crystal; system; functional; highest occupied level of the slab (before the step, relative to vacuum) [eV]; lowest unoccupied level of the slab (before the step, relative to vacuum) [eV]; highest occupied level of the slab (after the step, with any gaseous product gone, relative to vacuum) [eV]; lowest unoccupied level of the slab (after the step, with any gaseous product gone, relative to vacuum) [eV]
α-cristobalite SiO2(101) surface with 4.9 single silanols/nm²; "etch step (*O)2(*S)SiF + HF(g) + NH3(g) → (*O)2SiF2 + *SH + NH3(g) (HF breaking the Si-S back bond, with NH3 as the proton's relay; S in place of one of the site's O neighbours), simulation box with 1.63 nm² in-plane area"; r²SCAN+rVV10; -7.27; -1.59; -7.29; -1.60